* β-Si3N4(0001) with 6.0 NH2 and 6.0 NH per nm², reaction N-Ti(NMe2)3* + NH3 → N-Ti(NH2)(NMe2)2* + HNMe2 (co-reactant's ligand exchange; following N-H* + Ti(NMe2)4 → N-Ti(NMe2)3* + HNMe2; the grafted Ti is bonded to one NH of the surface), 1.50 nm² cell: ωB97M-V//r2SCAN+rVV10 (remark: not checked against measurements; includes a rearrangement after desorption) desorption energy of the gas-phase product -0.25 eV